First-principles data

amorphous InGaZnO4 cooled from the melt at 270 K/ps, O atom (bonded to 3 In and 1 Zn at 1.96 to 2.37 Å), quenched structure 6, no defects by HSE06 on r2SCAN geometries (remark: such values missed their lab check; a learned potential made the glass) → quadrupole coupling C_Q of ¹⁷O 4.27 MHz